Within DFT (PBEsol), Cu₂Al₃ in P-3m1 (+2% biaxial strain in the (0001) plane, other dimensions held) is found to have a nearest-neighbor distance averaged over all atoms of 2.470 Å, a shortest Al–neighbor distance in the first coordination shell of 2.453 Å and a distance from Al to its farthest first-shell neighbor of 2.982 Å. Within DFT (PBEsol), Rb₂Sb₂Al₂O₇ in P-3m1 (on the lattice of K2Sb2Al2O7) is found to have a nearest-neighbor distance averaged over all atoms of 1.966 Å and a mean distance d_avg of the 9 nearest atoms from the Rb site of 2.971 Å. Within DFT (PBEsol), hexagonal lanthanum chloride (-4.5% biaxial strain in the (0001) plane, other dimensions held) is found to have a nearest-neighbor distance averaged over all atoms of 2.840 Å, a shortest Cl–neighbor distance in the first coordination shell of 2.840 Å and a distance from Cl to its farthest first-shell neighbor of 2.890 Å. LaAl4 in I4/mmm (on the lattice of SrAl4) was studied in DFT (PBEsol), where its nearest-neighbor distance averaged over all atoms equals 2.772 Å and its mean distance d_avg of the 16 nearest atoms from the La site equals 3.467 Å. Within DFT (PBEsol), YGa2 in P6/mmm (+3.6% biaxial strain in the (0001) plane, other dimensions held) is found to have a nearest-neighbor distance averaged over all atoms of 2.728 Å, a shortest Y–neighbor distance in the first coordination shell of 3.207 Å and a distance from Y to its farthest first-shell neighbor of 3.207 Å. Within DFT (r2SCAN), MoCu in P4/mmm (on the lattice of AuCu) is found to have a nearest-neighbor distance averaged over all atoms of 2.694 Å and a mean distance d_avg of the 12 nearest atoms from the Mo site of 2.747 Å. Within DFT (PBEsol), In₂AlP₂As in I-4m2 (on the lattice of In2GaP2As) is found to have a nearest-neighbor distance averaged over all atoms of 2.482 Å and a mean distance d_avg of the 4 nearest atoms from the Al site of 2.403 Å. HfSiC₂ in R3m (+2% uniaxial strain along [0001], other dimensions held) was studied in DFT (r2SCAN), where its nearest-neighbor distance averaged over all atoms equals 1.984 Å, its shortest Hf–neighbor distance in the first coordination shell equals 2.107 Å and its distance from Hf to its farthest first-shell neighbor equals 2.252 Å.